First-principles data

Crystal	System	Method	Remark	Ez in the film (+z along the out-of-plane polarization) [MV/cm]
wurtzite AlN(0001) capacitor with short-circuited Ni(111) electrodes	8 cation planes thick, fcc Ni strained to fit the film, abrupt single-domain model	LDA on r²SCAN+rVV10 geometries	not checked against measurements	1.1